First-principles data

Within DSH, ordered Ba<sub>0.25</sub>Ca<sub>0.75</sub>Te (P4/mmm) (pressurized to 2 GPa) is found to have a theoretical band gap of 2.53 eV. CaLaRhNi (Amm2) was studied in sX-LDA, where its theoretical band gap equals 0.00 eV. Cd4SnTe5 (R3m) was studied in r²SCANh+SOC, where its theoretical band gap equals 1.33 eV. Within hybrid DFT (HSE06), Mg<sub>2</sub>Cd<sub>3</sub>S<sub>4</sub>Te (R3m) is found to have a theoretical band gap of 1.28 eV.